Calculated properties

Formula; Case; Theory; Remark; In 1s BE shift (initial state only) vs. mean In BE of the defect-free film [eV]; In 1s binding energy shift in the initial-state approximation, relative to the same atom without the defect [eV]
amorphous In-Ga-Zn-O (In:Ga:Zn = 3:2:1); "In atom (bonded to 5 O and 1 H; to 6 O without the defect; 1.92 Å from the defect) at an O vacancy holding two H (charge 0; as two H on metals; the missing O was bonded to 2 In and 2 Ga; nearest metals Ga at 1.6 Å, Ga at 1.9 Å, In at 2.9 Å, In at 3.4 Å and In at 3.5 Å)"; r2SCAN; "not checked against measurements; a learned potential made the glass; includes a lasting rearrangement of the glass; with the core hole its sign may differ"; 0.78; 0.65
amorphous ternary oxide containing indium and gallium in a mole ratio of 2 to 1; "In atom (neighbours O at 2.12, 2.12, 2.17, 2.18 and 2.44 Å; H at 1.93 Å; nearest metal Ga at 3.06 Å; 1.93 Å from the defect) at interstitial H (charge -1; as H on metal; nearest metals In at 1.9 Å, In at 1.9 Å, Ga at 2.3 Å, In at 3.2 Å and Ga at 3.3 Å)"; r2SCAN; "not checked against measurements; a learned potential made the glass; usually not the lowest form at this charge; without the cell's charged background, about 0.2 eV higher per unit of positive charge; with the core hole its sign may differ"; 0.12; -0.21